With MACE-MPA-0 (machine-learned potential), we obtain for Hf3CN (R3m) a formation energy per atom of -1.19 eV/atom.

Calculations on NaSbF6 (R-3) with LDA (remark: doubtful) yield a hole effective mass (harmonic mean over directions) of 7.091 m_e.

With HLE17, we obtain for Ga5As3Se3 (Pmm2) a hole effective mass (harmonic mean over directions) of 0.894 m_e.

With MACE-MPA-0 (machine-learned potential), we obtain for AlSc3N (P63/mmc) a C44 of 19.84 GPa, a Poisson's ratio (Voigt–Reuss–Hill average) of 0.257, a polycrystalline longitudinal elastic wave velocity vl of 6.356 km s⁻¹, a polycrystalline shear wave velocity of 3.637 km s⁻¹ and a ΘD (elastic) of 459.6 K.

With r²SCAN+D3(BJ), we obtain for LuHI (R-3m) (remark: without LO-TO splitting) an ω_max(Γ) of 1190 cm^-1.

Calculations on LaYCu2 (Fm-3m) with PET-OMat-S (machine-learned potential) yield a bulk modulus B0 of 60 GPa.

Calculations on PbSi3 (Fmm2) (on the lattice of SnSi3) with HSE06 (remark: doubtful) yield a computed VBM–CBM gap of 0.25 eV.

With HSE06, we obtain for CuGeSiP3 (Cm) (remark: doubtful) a computed minimum direct band gap of 0.420 eV.

Calculations on ZnMg4S4Te (Imm2) with GAM yield an electron effective mass m* of 0.27 m_e.

Calculations on Zn3BeSeTe3 (Pmm2) with PBEsol yield a ΘD (elastic) of 256.1 K.

With PBEsol, we obtain for BaSi3In (Fmm2) a volume of 22.4 Å³ per atom.

Calculations on Cu2BeBrCl3 (Cm) (-1.6% biaxial strain in the (010) plane) with RS-DDH yield a computed minimum direct band gap of 4.880 eV.